- Si (Fd-3m), La_i at the core of the undissociated 60° dislocation, Burgers vector 1/2⟨110⟩, line along ⟨110⟩, glide plane (111), core structure: glide set, with a 5/7 ring and its core atoms paired along the line, one defect per 15.4 Å of line: DFT-r2SCAN distance from La to its nearest atom (at the core, charge +1) 2.78 Å, Löwdin charge of La (at the core, charge +1) 0.33 e, distance of its best site from the core's centre (charge +1) 1.2 Å, excess Voronoi volume of its best site in the clean core (charge +1) 8.9 %